At the r²SCAN level, an O atom (bonded to 2 In and 1 Zn at 1.95 to 2.13 Å) in amorphous ternary oxide containing indium and zinc in a mole ratio of 1 to 2 (defect-free, quenched sample 4) (remark: such values missed their lab check; a learned potential made the glass) shows a C_Q(¹⁷O) of 3.03 MHz and an EFG asymmetry parameter η of 0.86.
At the LAK on r2SCAN geometries level, an O atom (bonded to 1 Ga and 2 Zn; 3.56 Å from the defect) at an O vacancy holding one H (charge +1; as H on metal; the missing O was bonded to 3 Ga; nearest metals Ga at 1.8 Å, Ga at 2.3 Å, Ga at 3.1 Å, Zn at 3.1 Å and Ga at 3.5 Å) in amorphous ternary oxide containing gallium and zinc in a mole ratio of 5 to 1 (remark: such values missed their lab check; a learned potential made the glass; the sign means little, as η is near 1) shows a C_Q(¹⁷O) of -4.68 MHz.
According to LAK on r2SCAN geometries, an O atom (bonded to 3 In and 1 Zn; 3.92 Å from the defect) at an O vacancy (charge +2; the missing O was bonded to 3 In; nearest metals In at 2.3 Å, In at 2.5 Å, In at 3.2 Å, In at 3.6 Å and In at 3.7 Å) in amorphous ternary oxide containing indium and zinc in a mole ratio of 5 to 1 (remark: such values missed their lab check; a learned potential made the glass; includes a lasting rearrangement of the glass) has a C_Q(¹⁷O) of 2.63 MHz.
At the HSE06 on r2SCAN geometries level, an O atom (bonded to 1 In and 3 Zn; 2.74 Å from the defect) at an O vacancy with one H 2.3 Å away (charge -1; as H on metal; the missing O was bonded to 1 In and 4 Zn; the metals nearest to the vacant site are Zn at 1.5 Å, Zn at 1.7 Å, Zn at 2.0 Å, Zn at 2.4 Å and In at 2.4 Å) in amorphous ternary oxide containing indium and zinc in a mole ratio of 1 to 5 (remark: such values missed their lab check; a learned potential made the glass; it may ionize in a larger cell; metals trap two of the electrons, and in HSE06 such forms are almost never as stable as charge +1) shows a C_Q(¹⁷O) of 1.85 MHz.
At the LAK on r2SCAN geometries level, an O atom (bonded to 1 Ga and 2 Zn; 3.36 Å from the defect) at an O vacancy (charge 0; the missing O was bonded to 4 Zn; nearest metals Zn at 1.5 Å, Zn at 1.8 Å, Zn at 1.9 Å, Zn at 2.5 Å and Zn at 3.3 Å) in amorphous Ga-Zn oxide (Ga:Zn = 1:5) (remark: such values missed their lab check; a learned potential made the glass) shows a C_Q(¹⁷O) of 5.52 MHz.
At the LAK on r2SCAN geometries level, an O atom (neighbours Zn at 1.93 Å (which has 4 O), Zn at 2.01 Å (3 O), Ga at 2.02 Å (4 O), Zn at 2.02 Å (4 O); 2.64 Å from the defect) at an O vacancy (charge 0; the missing O was bonded to 2 In, 1 Ga and 1 Zn; nearest metals In at 1.7 Å, Zn at 1.9 Å, Ga at 2.1 Å, In at 2.7 Å and Zn at 3.7 Å) in amorphous oxide with a metal composition of In:Ga:Zn = 2:1:3 (remark: such values missed their lab check; a learned potential made the glass; the sign means little, as η is near 1) shows a C_Q(¹⁷O) of -1.71 MHz and an EFG asymmetry parameter η of 0.92.
At the r²SCAN level, an O atom (bonded to 3 In and 1 Zn; to 1 In and 2 Zn without the defect; 2.65 Å from the defect) at interstitial H (charge -1; as H on metal; nearest metals Zn at 1.7 Å, In at 1.9 Å, Zn at 2.8 Å, Zn at 3.0 Å and Zn at 3.4 Å) in amorphous In-Zn oxide (In:Zn = 2:1) (remark: such values missed their lab check; a learned potential made the glass; usually not the lowest form at this charge; includes a lasting rearrangement of the glass) shows a C_Q(¹⁷O) of -2.12 MHz and an EFG asymmetry parameter η of 0.72.
At the HSE06 on r2SCAN geometries level, an O atom (bonded to 1 In, 1 Ga and 1 Zn at 1.81 to 2.15 Å) in amorphous oxide with a metal composition of In:Ga:Zn = 1:1:2 (defect-free, quenched sample 7) (remark: such values missed their lab check; a learned potential made the glass) shows a C_Q(¹⁷O) of 4.62 MHz.
At the HSE06 on r2SCAN geometries level, an O atom (bonded to 4 Zn; 3.95 Å from the defect) at interstitial H (charge -1; as H on metal; nearest metals Zn at 1.6 Å, Zn at 1.7 Å, Zn at 2.0 Å, Zn at 2.6 Å and Zn at 3.4 Å) in amorphous ternary oxide containing indium and zinc in a mole ratio of 1 to 3 (remark: such values missed their lab check; a learned potential made the glass; usually not the lowest form at this charge) shows a C_Q(¹⁷O) of -1.93 MHz.
At the HSE06 on r2SCAN geometries level, an O atom (bonded to 3 Ga; 3.77 Å from the defect) at interstitial H (charge -1; as a hydroxyl; nearest metals In at 2.5 Å, Ga at 2.6 Å, Ga at 2.6 Å, In at 3.0 Å and Ga at 3.2 Å) in amorphous In-Ga oxide (In:Ga = 1:5) (remark: such values missed their lab check; a learned potential made the glass; metals trap two of the electrons, and in HSE06 such forms are almost never as stable as charge +1) shows a C_Q(¹⁷O) of 7.04 MHz.
At the LAK on r2SCAN geometries level, an O atom (bonded to 1 In and 2 Ga; 2.57 Å from the defect) at an O vacancy holding one H (charge -1; as H on metal; the missing O was bonded to 3 Ga; nearest metals Ga at 2.0 Å, Ga at 2.0 Å, Ga at 2.6 Å, In at 3.2 Å and Ga at 3.3 Å) in amorphous ternary oxide containing indium and gallium in a mole ratio of 1 to 2 (remark: such values missed their lab check; a learned potential made the glass; metals trap two of the electrons, and in HSE06 such forms are almost never as stable as charge +1) shows a C_Q(¹⁷O) of 5.09 MHz.
According to LAK on r2SCAN geometries, an O atom (bonded to 3 In; 3.23 Å from the defect) at an O vacancy (charge 0; the missing O was bonded to 4 In; nearest metals In at 1.6 Å, In at 1.9 Å, In at 2.0 Å, In at 2.7 Å and In at 3.6 Å) in amorphous oxide with a metal composition of In:Ga:Zn = 4:1:1 (remark: such values missed their lab check; a learned potential made the glass) has a C_Q(¹⁷O) of 4.92 MHz.